Computed values

When tetragonal AlAu$_2$ in I4/mcm, no. 140 is calculated with HSE06 (remark: doubtful: it includes the strain energy of another functional's geometry), the ΔE$_f$ is -0.2 eV atom⁻¹. When AlAu2 (γ) is measured, the formation enthalpy is -104.7 kJ/mol.
When monoclinic AgNi$_4$Sb in C2/m, no. 12 is calculated with r²SCAN+rVV10, the ΔE$_f$ is 0.1 eV atom⁻¹.
When rhombohedral ordered Cd$_{0.6}$Hg$_{0.4}$S in R3m, no. 160 is calculated with r2SCAN, the ΔE$_f$ is -0.6 eV atom⁻¹.
When MgHg2O3 in P3m1 is calculated with vdW-DF, the ΔE$_f$ is -1.2 eV atom⁻¹.
When cubic InNi$_2$ in Fd$\bar{3}$m, no. 227 is calculated with LDA, the ΔE$_f$ is -0.1 eV atom⁻¹.
When tetragonal GeN$_4$Sc$_2$Zn in I$\bar{4}$, no. 82 is calculated with r²SCAN+D3(BJ)-ATM, the ΔE$_f$ is -1.1 eV atom⁻¹.
When tetragonal AlMo$_2$Rh in P4/mmm, no. 123 is calculated with vdW-DF2, the ΔE$_f$ is -0.3 eV atom⁻¹.
When CuGaSe2 in I-42m is calculated with PET-MAD-S 1.6 (machine-learned potential), the ΔE$_f$ is -0.5 eV atom⁻¹. Experiment gives CuGaSe2 (I-42d) a formation enthalpy of -316.6 kJ/mol.
When tetragonal KNa$_2$O$_4$Sb in I$\bar{4}$2m, no. 121 is calculated with SevenNet-0+D3(BJ) (machine-learned potential), the ΔE$_f$ is -1.7 eV atom⁻¹.
We ran LDA on monoclinic BaSe$_2$Te in Cc, no. 9 (remark: doubtful: it relaxed to a cell whose proportions differ from the given one's by over 8%) and found that its ΔE$_f$ is -0.9 eV atom⁻¹.
We ran RPA@r²SCAN on cubic HNZr in F$\bar{4}$3m, no. 216 and found that its ΔE$_f$ is -1.2 eV atom⁻¹.
We ran r2SCAN on tetragonal Ba$_3$Cu$_2$O$_5$Sc$_2$Se$_2$ in I4/mmm, no. 139 and found that its ΔE$_f$ is -2.6 eV atom⁻¹.